Relaxed structures from a DFT study of an O vacancy near the interface of Al2O3 on In0.5Ga0.5As(110)

They can include metastable forms and reference structures, such as a clean host or a free molecule. Learned potentials proposed many of the starting structures, and made any amorphous part.

A reaction's end (Al60As54Ga30H5In24O89, charge +1), relaxed in r2SCAN:
262
Lattice="11.849 0 0 0 12.4576 0 0.4713 -0.3127 30.4117" pbc="T T T"
As 1.614 4.119 0.143
As 1.59 8.232 0.184
As 7.342 8.279 0.155
As 1.601 12.429 0.315
As 7.811 4.175 0.435
Ga 3.05 6.186 0.483
Ga 9.056 1.931 0.642
Ga 8.885 6.483 0.657
Ga 8.913 10.056 0.71
Ga 2.697 10.292 0.831
As 7.707 12.305 0.789
Ga 2.713 2.087 0.876
H 8.507 12.319 2.075
In 0.179 4.122 2.352
In 0.238 8.218 2.434
In 6.025 8.201 2.438
In 6.079 4.16 2.474
In 0.123 12.347 2.492
As 10.449 2.023 2.639
As 4.42 2.108 2.62
As 4.395 6.156 2.572
As 10.405 6.199 2.564
As 4.369 10.242 2.619
As 10.402 10.233 2.643
In 5.805 12.386 2.674
Ga 8.948 1.988 4.642
As 1.649 4.091 4.57
As 7.612 4.077 4.607
Ga 3.08 6.128 4.649
Ga 8.983 6.158 4.625
As 1.699 8.194 4.617
As 7.579 8.21 4.576
Ga 8.938 10.284 4.648
As 1.686 12.368 4.621
Ga 3.017 2.026 4.686
Ga 3.027 10.279 4.703
As 7.55 12.37 4.663
As 10.31 1.966 6.712
In 6.003 4.049 6.691
In 11.903 4.05 6.652
As 4.397 6.114 6.729
As 10.311 6.126 6.712
In 5.995 8.189 6.675
In 11.903 8.202 6.653
As 10.308 10.284 6.702
In 11.914 12.356 6.678
As 4.381 1.985 6.755
As 4.403 10.272 6.753
In 5.981 12.365 6.766
Ga 2.983 1.97 8.808
Ga 8.947 1.956 8.784
As 1.615 4.038 8.774
As 7.588 4.028 8.787
Ga 2.992 6.11 8.762
Ga 8.946 6.11 8.783
As 1.628 8.188 8.754
As 7.588 8.184 8.767
Ga 3.002 10.258 8.794
Ga 8.939 10.27 8.759
As 1.637 12.337 8.782
As 7.577 12.345 8.84
In 5.958 4.004 10.839
As 4.385 6.09 10.801
In 5.977 8.161 10.833
In 11.881 8.181 10.832
As 4.394 10.239 10.848
As 10.262 10.252 10.841
As 4.35 1.944 10.887
As 10.276 1.94 10.881
In 11.885 4.012 10.875
As 10.28 6.09 10.885
In 5.948 12.341 10.902
In 11.884 12.32 10.854
Ga 8.803 10.27 12.839
Ga 8.863 1.928 12.922
As 1.701 4.011 12.928
Ga 3.042 6.094 12.85
Ga 8.842 6.058 12.912
As 1.683 8.168 12.875
Ga 3.094 10.225 12.939
As 1.707 12.28 12.905
As 7.455 -0.115 13.049
Ga 3.034 1.916 12.989
As 7.465 3.992 12.991
As 7.495 8.146 12.971
In 11.788 8.157 14.81
As 10.224 10.214 14.8
In 11.823 12.254 14.827
As 10.42 1.962 14.86
As 10.284 6.032 14.916
In 11.97 4.036 14.991
As 4.246 6.081 15.005
In 5.824 3.979 15.078
In 5.915 8.121 15.092
As 4.392 10.255 15.087
As 4.312 1.858 15.182
In 6.127 -0.126 15.379
Ga 2.464 6.331 16.723
Ga 2.654 9.932 16.822
As 7.787 3.853 16.908
Ga 8.979 10.236 16.898
Ga 2.669 1.903 17.046
Ga 9.322 1.863 17.02
Ga 8.951 6.018 16.974
As 0.979 8.175 17.127
As 1.413 12.179 17.074
As 7.571 8.065 17.174
As 1.349 4.102 17.335
As 7.845 -0.071 17.466
H 3.467 9.511 18.215
H 7.159 3.796 18.279
O 3.518 6.655 18.277
O 10.418 10.031 18.259
O 10.568 2.5 18.497
O 9.884 5.418 18.779
O 3.417 1.464 18.889
Al 11.131 4.189 18.895
O 5.012 4.129 19.11
Al 11.187 11.344 19.135
H 10.651 0.386 19.214
Al 2.201 0.142 19.358
Al 3.84 5.375 19.421
Al 3.907 8.002 19.387
Al 7.134 8.477 19.624
O 5.316 9.103 19.566
Al 9.844 9.147 19.722
O 8.155 9.9 19.694
O 8.887 7.681 19.807
O 0.912 11.213 19.86
Al 4.062 2.736 19.96
Al 11.221 1.811 20.062
O 6.374 11.612 20.08
O 2.837 4.13 20.217
Al 9.05 6.047 20.226
O 3.338 11.31 20.235
O 1.144 1.381 20.278
O 5.98 2.345 20.386
Al 6.276 4.073 20.369
O 4.617 6.646 20.405
O 2.388 8.426 20.351
Al 4.991 10.638 20.386
O 7.393 5.433 20.497
O 0.853 5.819 20.493
Al 2.034 10.139 20.619
O 10.98 3.602 20.658
O 11.375 8.611 20.675
O 10.178 10.824 20.721
Al 6.39 0.728 20.764
Al 8.192 11.24 20.763
Al 0.896 7.476 20.944
O 8.134 0.588 21.083
O 6.82 7.986 21.395
Al 1.738 4.688 21.491
O 3.604 2.169 21.65
Al 5.962 6.402 21.558
O 10.702 1.197 21.691
Al 1.914 1.84 21.806
O 9.907 5.965 21.833
O 5.464 4.583 21.871
Al 11.259 10.007 21.968
O 5.311 0.441 22.073
O 5.066 10.208 22.136
Al 10.301 4.244 22.21
O 1.277 9.998 22.2
Al 9.045 1.458 22.262
O 7.84 10.535 22.394
O 1.169 3.252 22.493
O 8.821 3.197 22.602
Al 6.558 9.278 22.567
O 2.689 5.47 22.753
O 0.639 7.174 22.764
O 1.469 0.544 22.957
Al 4.878 2.005 22.989
Al 10.694 7.201 22.996
Al 11.525 0.454 23.082
O 5.231 6.67 23.131
O 10.461 8.932 23.157
Al 4.396 5.083 23.348
O 11.094 11.278 23.305
Al 4.822 11.64 23.255
O 8.997 0.474 23.723
O 11.197 4.44 23.709
Al 2.026 9.69 23.766
O 6.52 2.008 23.868
Al 2.026 6.664 23.935
O 2.962 8.22 23.864
O 4.339 3.453 24.028
Al 8.017 11.421 23.962
O 4.147 0.77 24.146
Al 7.648 3.358 24.112
O 6.224 8.767 24.195
O 3.265 10.937 24.153
O 6.32 11.728 24.198
Al 0.523 3.048 24.302
O 11.227 1.616 24.36
Al 4.602 7.693 24.412
Al 2.406 0.606 24.488
O 6.939 4.799 24.65
O 10.182 6.761 24.619
Al 10.761 10.063 24.6
O 2.12 2.288 24.936
O 3.699 6.064 24.926
O 0.737 9.707 24.93
O 8.909 10.298 24.962
Al 9.551 1.327 25.244
Al 6.058 0.703 25.287
O 8.872 2.972 25.347
Al 11.294 5.387 25.265
O 0.975 6.435 25.409
Al 3.747 2.849 25.572
O 12.142 3.885 25.863
Al 6.62 8.557 25.919
O 2.106 -0.144 26.045
O 7.777 0.517 25.965
Al 3.381 11.084 25.996
O 7.582 7.054 26.075
O 4.885 8.232 26.133
Al 9.333 7.078 26.16
O 5.059 1.849 26.331
Al 6.898 5.363 26.289
O 4.993 11.528 26.313
O 10.817 10.368 26.372
O 3.04 4.035 26.74
Al 3.843 5.656 26.664
O 10.259 5.695 26.763
O 2.57 9.762 26.831
Al 0.695 9.991 26.78
Al 9.036 10.146 26.797
O 10.143 1.474 26.885
O 7.19 9.873 26.941
O 5.433 5.48 27.11
Al 9.04 3.106 27.158
Al 1.237 6.867 27.157
Al 1.369 3.717 27.27
O 9.502 8.416 27.292
O 2.957 7.015 27.439
O 7.792 4.366 27.475
Al 3.793 8.617 27.517
O 12.196 8.323 27.593
Al 7.97 0.393 27.737
Al 5.81 10.788 27.706
Al 1.801 0.364 27.827
O 0.989 2.016 27.818
O 0.794 5.321 27.962
O 0.537 11.503 27.962
O 9.126 11.52 27.983
Al 5 1.263 28.088
O 6.33 -0.064 28.305
O 3.438 0.586 28.261
Al 11.133 1.904 28.262
O 8.082 2.048 28.265
O 10.451 3.555 28.327
Al 10.906 5.256 28.361
O 4.783 9.638 28.488
Al 10.712 8.293 28.637
Al 6.984 3.381 28.835
Al 10.767 11.524 28.805
O 5.46 2.639 29.005
O 10.538 6.645 29.363
O 10.724 0.754 29.517
O 10.607 9.853 29.503
H 4.589 5.881 29.746

A reaction's end (Al60As54Ga30H5In24O89, charge +1), relaxed in r2SCAN:
262
Lattice="11.849 0 0 0 12.4576 0 0.4713 -0.3127 30.4117" pbc="T T T"
As 1.624 4.13 0.115
As 1.592 8.239 0.164
As 7.333 8.279 0.15
As 1.602 12.437 0.308
As 7.814 4.179 0.445
Ga 3.057 6.198 0.462
Ga 9.051 1.929 0.643
Ga 8.879 6.489 0.658
Ga 8.903 10.052 0.712
Ga 2.728 2.097 0.839
Ga 2.706 10.297 0.798
As 7.705 12.304 0.784
H 8.509 12.318 2.069
In 0.184 4.129 2.322
In 0.242 8.223 2.414
In 6.022 8.204 2.43
In 6.077 4.163 2.468
In 0.123 12.346 2.48
As 10.458 2.027 2.624
As 4.421 2.111 2.597
As 4.395 6.159 2.553
As 10.411 6.204 2.551
As 4.369 10.246 2.594
As 10.404 10.233 2.632
In 5.804 12.389 2.657
As 1.653 4.094 4.543
Ga 8.955 1.991 4.617
As 7.621 4.078 4.59
Ga 3.082 6.13 4.626
Ga 8.99 6.159 4.609
As 1.704 8.195 4.594
As 7.587 8.211 4.56
Ga 8.942 10.285 4.634
As 1.691 12.368 4.603
As 7.557 12.373 4.637
Ga 3.018 2.027 4.659
Ga 3.03 10.28 4.676
In 11.911 4.051 6.627
In 11.908 8.2 6.627
As 4.388 1.984 6.724
As 10.323 1.964 6.676
In 6.008 4.047 6.664
As 4.407 6.113 6.699
As 10.318 6.125 6.694
In 6.006 8.187 6.657
As 4.414 10.269 6.719
As 10.315 10.281 6.684
In 5.986 12.364 6.73
In 11.923 12.351 6.663
Ga 8.954 1.951 8.732
As 1.632 4.034 8.742
Ga 3.005 6.107 8.727
As 1.644 8.183 8.718
Ga 8.948 10.267 8.739
Ga 2.997 1.965 8.778
As 7.595 4.021 8.754
Ga 8.95 6.104 8.761
As 7.596 8.181 8.751
Ga 3.018 10.251 8.758
As 1.657 12.331 8.76
As 7.586 12.341 8.795
As 10.315 1.927 10.801
In 5.965 3.993 10.803
In 11.907 4.011 10.842
As 4.392 6.079 10.77
In 5.989 8.149 10.821
In 11.892 8.17 10.788
As 4.4 10.225 10.814
As 10.29 10.25 10.809
In 5.953 12.33 10.846
In 11.922 12.306 10.845
As 4.354 1.935 10.86
As 10.302 6.081 10.852
Ga 8.896 1.911 12.811
Ga 3.044 6.081 12.815
As 1.666 8.14 12.841
Ga 8.848 10.269 12.81
As 1.691 3.993 12.916
As 7.518 3.985 12.922
Ga 8.884 6.048 12.885
As 7.553 8.141 12.933
Ga 3.074 10.19 12.885
As 1.71 12.265 12.92
As 7.481 -0.13 12.969
Ga 3.04 1.911 12.966
As 10.457 1.914 14.778
In 11.798 8.133 14.805
As 10.229 10.191 14.806
As 10.291 6.003 14.935
As 4.317 6.114 14.925
In 11.873 12.19 14.907
In 5.887 4.02 14.998
In 12.007 4.046 15.029
As 4.389 10.16 15.001
As 4.382 1.91 15.102
In 6.021 8.104 15.071
In 5.998 12.259 15.191
Ga 8.785 1.618 16.448
Ga 2.568 6.364 16.651
Ga 2.703 9.95 16.795
As 7.793 3.837 16.883
Ga 8.985 10.209 16.908
Ga 2.829 1.952 17.034
As 1.623 12.256 17.009
Ga 9.074 5.975 17.074
As 1.036 8.183 17.097
As 7.618 8.003 17.208
As 1.518 4.183 17.292
As 7.585 12.239 17.337
H 11.404 2.462 17.747
H 7.061 3.585 18.175
H 3.504 9.496 18.184
O 3.573 6.661 18.251
O 10.368 10.208 18.297
O 11.07 2.782 18.593
O 3.436 1.477 18.918
O 10.008 5.491 18.865
O 5.034 4.12 19.147
Al 11.462 4.508 19.249
Al 11.018 11.644 19.228
Al 2.156 0.139 19.369
Al 3.871 5.38 19.403
Al 3.9 8.007 19.38
Al 7.129 8.503 19.643
O 5.302 9.111 19.583
Al 9.838 9.23 19.713
O 8.114 9.949 19.677
O 0.828 11.207 19.791
O 8.889 7.739 19.853
Al 4.057 2.743 19.998
Al 11.24 1.699 20.071
O 6.334 11.632 20.108
O 2.831 4.171 20.224
O 3.278 11.265 20.217
Al 9.047 6.091 20.255
O 2.321 8.372 20.302
O 1.207 1.377 20.36
O 5.986 2.351 20.447
Al 6.288 4.074 20.418
O 0.704 5.69 20.415
O 4.598 6.654 20.416
Al 4.948 10.647 20.399
O 7.398 5.441 20.485
Al 1.932 10.108 20.543
O 11.364 8.617 20.65
Al 6.366 0.729 20.827
O 10.922 3.591 20.775
O 10.106 10.819 20.804
Al 8.173 11.234 20.82
Al 0.827 7.426 20.877
O 8.106 0.576 21.145
O 6.803 7.995 21.411
Al 1.734 4.65 21.528
Al 5.939 6.421 21.572
O 3.607 2.224 21.701
O 10.721 1.221 21.79
Al 1.931 1.826 21.882
O 5.474 4.61 21.902
O 9.868 5.968 21.876
Al 11.246 10.008 21.979
O 5.255 0.441 22.11
O 1.26 9.995 22.177
O 5.033 10.21 22.15
Al 9.051 1.446 22.299
Al 10.225 4.23 22.278
O 7.804 10.523 22.434
O 1.189 3.253 22.559
Al 6.519 9.279 22.587
O 8.762 3.179 22.654
O 2.688 5.496 22.728
O 0.612 7.09 22.689
O 1.472 0.539 23.033
Al 4.859 2.006 23.041
Al 10.673 7.187 23.012
O 5.209 6.689 23.148
Al 11.527 0.446 23.15
O 10.479 8.916 23.172
O 11.094 11.267 23.335
Al 4.793 11.63 23.285
Al 4.393 5.094 23.369
O 8.981 0.462 23.766
O 11.157 4.415 23.755
Al 2.009 9.707 23.751
O 6.487 1.992 23.917
Al 2.005 6.664 23.925
O 2.925 8.221 23.858
Al 7.992 11.414 23.999
O 4.323 3.468 24.065
O 4.129 0.772 24.201
Al 7.616 3.337 24.155
O 6.187 8.775 24.218
O 3.261 10.921 24.183
O 6.292 11.719 24.225
O 11.227 1.594 24.442
Al 0.502 3.039 24.353
Al 4.568 7.709 24.427
Al 2.393 0.62 24.559
O 10.168 6.759 24.639
Al 10.753 10.052 24.615
O 6.917 4.791 24.677
O 3.667 6.068 24.93
O 0.734 9.705 24.939
O 2.111 2.297 24.997
O 8.892 10.275 24.978
Al 6.024 0.684 25.326
Al 9.532 1.313 25.282
Al 11.272 5.379 25.291
O 8.846 2.957 25.386
O 0.949 6.44 25.398
Al 3.742 2.86 25.615
O 12.132 3.891 25.903
Al 6.593 8.557 25.937
O 7.75 0.495 25.997
Al 3.369 11.068 26.02
O 2.099 -0.158 26.094
O 7.561 7.056 26.088
Al 9.312 7.079 26.175
O 4.854 8.237 26.153
Al 6.881 5.364 26.311
O 4.975 11.534 26.349
O 5.051 1.856 26.374
O 10.804 10.364 26.383
Al 3.822 5.666 26.673
O 3.03 4.047 26.775
O 10.232 5.692 26.781
Al 0.682 9.992 26.792
Al 9.02 10.14 26.811
O 10.108 1.459 26.928
O 2.553 9.757 26.862
O 7.169 9.869 26.961
O 5.413 5.497 27.12
Al 9.015 3.1 27.191
Al 1.216 6.87 27.153
Al 1.362 3.718 27.312
O 9.484 8.413 27.308
O 2.932 7.016 27.448
O 7.767 4.365 27.502
Al 3.771 8.613 27.548
O 12.175 8.321 27.595
Al 5.795 10.785 27.736
Al 7.957 0.387 27.765
O 0.975 2.009 27.844
Al 1.791 0.354 27.879
O 0.774 5.334 27.974
O 0.518 11.496 27.984
O 9.111 11.509 28.004
Al 4.993 1.265 28.125
O 6.317 -0.07 28.342
O 3.429 0.603 28.301
Al 11.12 1.9 28.282
O 8.052 2.045 28.293
O 10.436 3.552 28.348
Al 10.889 5.256 28.374
O 4.765 9.635 28.518
Al 10.699 8.291 28.645
Al 10.752 11.52 28.82
Al 6.964 3.383 28.866
O 5.442 2.639 29.054
O 10.526 6.645 29.376
O 10.715 0.75 29.537
O 10.599 9.847 29.515
H 4.601 5.899 29.729

A reaction's end (Al60As54Ga30H5In24O89, charge +1), relaxed in r2SCAN:
262
Lattice="11.849 0 0 0 12.4576 0 0.4713 -0.3127 30.4117" pbc="T T T"
As 1.614 4.116 0.145
As 1.59 8.224 0.181
As 7.343 8.271 0.15
As 1.602 12.422 0.311
As 7.812 4.169 0.431
Ga 3.051 6.18 0.481
Ga 9.057 1.924 0.63
Ga 8.887 6.476 0.651
Ga 8.911 10.05 0.703
Ga 2.704 10.285 0.814
As 7.709 12.299 0.785
Ga 2.713 2.081 0.867
H 8.508 12.314 2.072
In 0.178 4.119 2.348
In 0.236 8.215 2.427
In 6.026 8.197 2.43
In 6.079 4.156 2.465
In 0.122 12.342 2.482
As 10.448 2.019 2.632
As 4.42 2.105 2.613
As 4.396 6.153 2.571
As 10.405 6.196 2.562
As 4.371 10.238 2.61
As 10.4 10.229 2.638
In 5.804 12.383 2.663
Ga 8.945 1.988 4.631
As 1.649 4.091 4.566
As 7.61 4.076 4.601
Ga 3.078 6.128 4.643
Ga 8.981 6.157 4.618
As 1.698 8.194 4.611
As 7.578 8.209 4.571
Ga 8.935 10.283 4.641
As 1.686 12.368 4.609
Ga 3.015 2.026 4.676
Ga 3.026 10.279 4.69
As 7.548 12.37 4.655
In 11.9 4.051 6.643
In 11.898 8.203 6.642
As 4.378 1.987 6.749
As 10.306 1.968 6.703
In 5.999 4.051 6.68
As 4.393 6.116 6.727
As 10.308 6.127 6.708
In 5.991 8.19 6.665
As 4.4 10.274 6.741
As 10.304 10.285 6.697
In 11.909 12.357 6.659
In 5.977 12.367 6.753
As 1.621 8.191 8.747
Ga 2.979 1.975 8.799
Ga 8.941 1.961 8.772
As 1.61 4.042 8.767
As 7.581 4.032 8.78
Ga 2.987 6.114 8.756
Ga 8.941 6.112 8.775
As 7.584 8.187 8.759
Ga 2.997 10.259 8.779
Ga 8.933 10.272 8.752
As 1.636 12.341 8.76
As 7.573 12.349 8.828
In 5.954 4.01 10.832
As 4.378 6.095 10.8
In 5.975 8.162 10.825
In 11.871 8.183 10.822
As 4.393 10.24 10.83
As 10.252 10.254 10.838
In 11.871 12.323 10.817
In 5.941 -0.112 10.884
As 10.267 1.946 10.871
As 4.345 1.951 10.882
In 11.876 4.018 10.862
As 10.268 6.092 10.883
Ga 3.034 6.1 12.848
Ga 8.796 10.274 12.84
Ga 8.851 1.933 12.911
As 1.688 4.021 12.92
Ga 8.834 6.06 12.914
As 1.671 8.17 12.868
Ga 3.091 10.216 12.914
As 1.714 12.281 12.853
As 7.443 -0.11 13.032
Ga 3.018 1.93 12.975
As 7.45 3.993 12.992
As 7.489 8.147 12.969
In 11.802 12.258 14.73
In 11.777 8.17 14.806
As 10.2 10.221 14.817
As 10.408 1.966 14.852
As 10.276 6.041 14.92
In 11.957 4.042 14.981
As 4.239 6.081 15.006
In 5.809 3.971 15.084
In 5.924 8.113 15.099
As 4.399 10.252 15.054
As 4.275 1.851 15.187
In 6.12 -0.119 15.362
Ga 2.474 6.337 16.737
Ga 2.697 9.874 16.795
As 7.783 3.854 16.903
Ga 8.935 10.246 16.928
Ga 9.296 1.849 17.007
Ga 8.951 6.019 16.986
As 1.471 12.17 16.974
Ga 2.668 2.001 17.079
As 0.98 8.177 17.122
As 7.569 8.058 17.19
As 1.309 4.128 17.344
As 7.794 -0.058 17.455
H 3.494 9.544 18.195
O 10.439 10.094 18.236
H 7.165 3.783 18.278
O 3.527 6.665 18.288
O 10.543 2.466 18.489
Al 11.536 11.417 18.555
O 9.87 5.43 18.788
O 3.434 1.487 18.867
Al 11.079 4.158 18.908
O 5.036 4.144 19.113
H 10.745 0.251 19.204
Al 2.255 0.14 19.354
Al 3.858 5.384 19.432
Al 3.922 8.003 19.416
Al 7.165 8.529 19.636
O 5.314 9.116 19.575
O 8.137 9.979 19.612
O 8.935 7.773 19.84
Al 9.882 9.289 19.76
O 0.937 11.198 19.755
Al 11.222 1.736 20.032
Al 4.09 2.747 19.964
O 6.347 11.631 20.071
O 2.854 4.134 20.21
Al 9.063 6.122 20.23
O 3.336 11.325 20.242
O 1.166 1.362 20.253
O 5.995 2.357 20.393
Al 6.303 4.091 20.375
O 4.624 6.65 20.42
O 2.403 8.442 20.354
Al 4.987 10.651 20.402
O 7.405 5.474 20.494
O 0.872 5.833 20.495
O 10.978 3.571 20.646
Al 2.009 10.149 20.607
O 11.422 8.653 20.675
Al 6.404 0.73 20.769
Al 8.246 11.222 20.813
Al 0.904 7.491 20.947
O 10.044 10.746 20.904
O 8.142 0.585 21.08
O 6.823 8.013 21.398
Al 1.751 4.695 21.486
O 3.612 2.164 21.635
Al 5.98 6.419 21.563
O 10.714 1.17 21.676
Al 1.918 1.838 21.79
O 9.925 5.974 21.826
O 5.487 4.595 21.875
Al 11.236 10.015 21.998
O 5.333 0.455 22.091
Al 10.31 4.244 22.19
O 1.275 10.042 22.198
O 5.037 10.219 22.154
Al 9.062 1.45 22.253
O 7.779 10.542 22.426
O 1.182 3.254 22.476
O 8.832 3.194 22.591
Al 6.524 9.284 22.585
O 2.701 5.477 22.75
O 0.65 7.181 22.767
O 1.477 0.548 22.945
Al 4.882 2.014 22.985
Al 10.706 7.2 23.008
Al 11.536 0.444 23.076
O 5.238 6.684 23.134
O 10.484 8.922 23.204
Al 4.407 5.094 23.349
Al 4.823 11.658 23.274
O 11.118 11.282 23.363
O 8.991 0.474 23.721
O 11.208 4.439 23.691
Al 2.018 9.703 23.762
O 6.527 2.028 23.873
Al 2.031 6.67 23.934
O 2.962 8.233 23.871
O 4.34 3.46 24.021
Al 8.007 11.422 23.981
O 4.145 0.79 24.145
Al 7.67 3.37 24.1
O 6.205 8.776 24.217
O 3.245 10.963 24.162
O 6.311 11.748 24.234
O 11.227 1.622 24.338
Al 0.528 3.046 24.284
Al 4.598 7.699 24.424
Al 2.408 0.589 24.483
O 6.951 4.805 24.641
O 10.174 6.736 24.618
Al 10.77 10.061 24.63
O 2.117 2.278 24.927
O 3.701 6.069 24.925
O 0.75 9.704 24.953
O 8.91 10.308 24.983
Al 9.564 1.33 25.233
Al 6.095 0.757 25.27
O 8.886 2.978 25.34
Al 11.293 5.376 25.258
O 0.975 6.426 25.406
Al 3.744 2.836 25.558
O 12.139 3.875 25.85
Al 6.613 8.551 25.936
O 7.788 0.536 25.968
Al 3.363 11.07 26.008
O 2.105 -0.141 26.055
O 7.578 7.048 26.078
Al 9.33 7.064 26.16
O 4.881 8.216 26.155
O 5.063 1.845 26.33
Al 6.899 5.355 26.285
O 4.968 11.479 26.345
O 10.818 10.343 26.404
O 3.04 4.026 26.727
Al 3.844 5.647 26.662
O 10.263 5.685 26.764
Al 0.699 9.974 26.799
Al 9.031 10.132 26.811
O 10.156 1.474 26.876
O 2.567 9.75 26.859
O 7.188 9.859 26.963
O 5.434 5.457 27.105
Al 9.047 3.098 27.153
Al 1.238 6.853 27.154
Al 1.369 3.707 27.252
O 9.496 8.397 27.299
O 2.956 7 27.447
O 7.795 4.356 27.468
Al 3.793 8.605 27.54
O 12.196 8.303 27.603
Al 7.965 0.386 27.738
Al 5.798 10.768 27.728
Al 1.802 0.364 27.828
O 0.99 2.015 27.82
O 0.797 5.304 27.957
O 0.541 11.5 27.97
O 9.122 11.517 27.986
Al 5.001 1.253 28.085
O 6.328 -0.075 28.307
O 3.434 0.598 28.276
Al 11.135 1.898 28.26
O 8.091 2.041 28.266
O 10.451 3.547 28.331
Al 10.91 5.245 28.36
O 4.785 9.61 28.528
Al 10.709 8.279 28.637
Al 6.987 3.373 28.828
Al 10.767 11.516 28.797
O 5.467 2.628 29.003
O 10.54 6.631 29.368
O 10.724 0.748 29.514
O 10.604 9.844 29.5
H 4.594 5.876 29.748
